Simulation summary

We ran PET-OMat-S (machine-learned potential) on In3GaAs2Sb2 (space group #160) and found that its atomic volume is 31.5 A^3/atom.
We ran DFT (r2SCAN) on Mo3Sb2 (space group #166) and found that its atomic volume is 19.6 A^3/atom.
We ran DFT (PBEsol) on Li2FeO3 (space group Cmc21) (+1% biaxial strain in the (100) plane) and found that its lattice parameter a is 8.936 Å, its unit-cell edge length b is 5.655 Å, its c is 5.078 Å, its ρ is 3.047 g/cm^3, its nearest-neighbor distance averaged over all atoms is 1.816 Å and its distance from lithium to the closest atom in its first coordination shell is 1.958 Å.
We ran HSE06@PBE on RbAu3Se2 (space group #164) (+1.2% equibiaxial strain in (0001)) and found that its computed band gap is 1.81 eV.
When Ta3VC4 (space group #12) is calculated with DFT (PBEsol), the average DOS within approximately ±0.2 eV of the Fermi level is 0.425 states/eV per atom.
We ran optB88-vdW on GaBP2 (space group #115) and found that its lowest optical phonon frequency at Γ (imaginary shown as negative) is 164.2 1/cm.
When CoNi3Si8 (space group Pmmm) is calculated with RPBE (remark: doubtful), the average DOS within approximately ±0.4 eV of the Fermi level is 0.186 states/eV per atom.
When L11 NiCu is calculated with DFT (PBE), the mean Fermi velocity ⟨vF⟩ is 3.332 10⁵ m/s.
When Ta2IrAl (space group #47) is calculated with DFT (r2SCAN), the average DOS within approximately ±0.2 eV of the Fermi level is 0.578 states/eV per atom and the mean Fermi velocity ⟨vF⟩ is 4.412 10⁵ m/s.
When Fe2Co3Ni3 (space group #47) is calculated with DFT (PBEsol), the longest Fe–neighbour distance in the first coordination sphere is 2.472 Å.
When Rb2Se5 (space group #19) is calculated with DFT (r2SCAN) (remark: doubtful: it includes the strain energy of another functional's geometry), the E_form is -0.70 eV per atom.
When NbW2MoSe8 (space group #25) is calculated with PBE+D3(BJ) (remark: doubtful), the average DOS within approximately ±0.4 eV of the Fermi level is 0.263 states/eV per atom.
We ran BLYP+U on MnBiS2Cl (space group C2/m) (+3% biaxial strain in the (001) plane) and found that its largest local magnetic moment (spin contribution) is 4.599 μ_B.
When SrBeO2 (space group #63) is calculated with r2SCAN+D4, the CBM effective mass is 0.53 mₑ.
We ran MACE-MPA-0 (machine-learned potential) on B3P2As (space group #8) and found that its ΘD (elastic) is 721.3 K.
We ran DFT (PBEsol) on MnCo8Ni (space group #156) (remark: doubtful) and found that its ρ is 9.479 g/cm^3, its nearest-neighbor distance averaged over all atoms is 2.418 Å, its lattice parameter a is 2.450 Å, its c is 19.72 Å and its mean Mn-site bond distance (CN = 12) is 2.421 Å.